Simulation summary

| crystal | symmetry | functional | remark | average volume per atom [Å³/atom] |
|---|---|---|---|---|
| FeNi2TeO6 | R3 | PET-OMat-S (machine-learned potential) | not the ground state | 11.0 |